Simulation summary

Within r2SCAN+rVV10 with HSE06 band edges, orthorhombic Ag2CdSnSe2S2 (space group #42) is found to have a p-type doping limit above the VBM of 0.26 eV and an n-type doping limit below the CBM of 0.04 eV.
A F_S center in β-In2S3 (Wyckoff position 16h (0, 0.01, 0.08)) was studied in r2SCAN with HSE06 band edges (remark: further charges may be stable), where its (+1/0) thermodynamic transition level above the valence band edge equals 1.85 eV and its donor ionization energy (+1/0) equals 0.02 eV.